1. pristine Ru(0001), surface Ru atom (bonded to 9 Ru, and to N and Hf of the adsorbate; 0.2 Å above the adsorbate-free surface's top heavy atom) beside intact adsorbed Hf(NMe2)4, at a coverage of 0.99/nm²: r2SCAN ΔSCF on r2SCAN+rVV10 geometries (remark: its lab check passed, but had no case like this) ruthenium 3d5/2 electron binding energy below the Fermi level after calibration against a single experimental peak 279.76 eV, binding energy offset of the ruthenium 3d5/2 photoemission peak from the substrate's own peak -0.23 eV, Ru 3d5/2 BE shift from the substrate line (initial-state part only) -0.26 eV, Ru 3d5/2 core-level shift from the substrate line (final-state part only) 0.03 eV